At the PBE+U level, orthorhombic In3Mn2CoO9 [Cmc2_1, #36] shows a largest local magnetic moment (spin contribution) of 3.830 Bohr magnetons.
According to DFT-PBEsol, tetragonal RbCuScN2 [P-4m2, #115] (+3% uniaxial strain along [100]) has a volume of 18.4 Å³/atom.
According to DFT-PBEsol, InGa3Al3As7 [Cm] has an average distance from the As site to its 4 nearest neighbors of 2.483 Å.
According to DFT-PBE, FeSi-type OsSi (-1% biaxial strain in the (111) plane) has an E(ε) − E(0) of 4.048 meV atom⁻¹ and an average in-plane stress (tensile positive) of -4.768 GPa.
At the DFT-PBE level, C15 CaAl2 shows a bulk modulus of 57 GPa. Experiment gives it a bulk modulus of 47 GPa.
At the r²SCAN+D3(BJ) level, orthorhombic NbMo3S8 [Imm2, #44] (+2.4% biaxial strain in the (010) plane) (remark: doubtful) shows a N(E) within ~0.4 eV of EF of 0.220 states/eV per atom.
According to DFT-PBEsol, tetragonal TiRuIrAl [P4mm, #99] (at 9 GPa) has a lowest Γ-point phonon frequency excluding acoustic modes (imaginary reported as negative) of 153.7 cm-1.
According to DFT-PBEsol, monoclinic Ga5InN6 [C2/m, #12] has an average distance from the Ga site to its 6 nearest neighbors of 2.139 Å.